Crystal, Space group, Theory, Heat of formation [eV/atom]
orthorhombic ordered Mg0.2Zn0.8S, Imm2, r2SCAN meta-GGA, -1.12
tetragonal Ga4Sb2AsP, P-42m, r2SCAN meta-GGA, -0.30